ordered Sr0.5Ba0.5ZrO3 in P4/mmm, no. 123; r²SCAN; energy per atom referenced to the Amm2 atomic arrangement 2.020 meV/atom